Computed values

formula; space group; system; functional; result
Mn2CuAuIn8; P422; +1% uniaxial strain along [110]; PET-OMat-S (machine-learned potential); average volume per atom 20.8 Å³/atom
4H-ZnS; P6_3mc, No. 186; (0001) biaxial strain, ε = -1.6%; GGA-PBE; "energy relative to the unstrained structure 4.897 meV/atom; mean in-plane stress σ_∥ (positive = tensile) -2.438 GPa"
C5 Nb3 W1 Zr1; R3m, No. 160; -; GGA-PBEsol; average volume per atom 11.1 Å³/atom
Ga2 N1 P1; P3m1, No. 156; +2% biaxial strain parallel to (0001), zero out-of-plane strain; WC; theoretical band gap E_g 0.00 eV
As1 Lu1 O6 Pb2; P4/mmm, No. 123; under an applied pressure of 10 GPa; r²SCAN; theoretical band gap E_g 0.00 eV
Al4 Ni3 Pt1; P4/mmm, No. 123; +2% biaxial strain parallel to (100), zero out-of-plane strain; GGA-PBEsol; density of states N(E) averaged over approximately E_F ± 0.2 eV 0.416 states/eV per atom
S2 Se2 Sn1 V1; P3m1, No. 156; (0001) biaxial strain, ε = +0.75%; PBE+D3(BJ); theoretical band gap E_g 0.00 eV
Zn2As2O7; C2/m; -1% biaxial strain in the (010) plane; GGA-PBEsol; "energy relative to the unstrained structure 1.099 meV/atom; mean in-plane stress σ_∥ (positive = tensile) -1.326 GPa"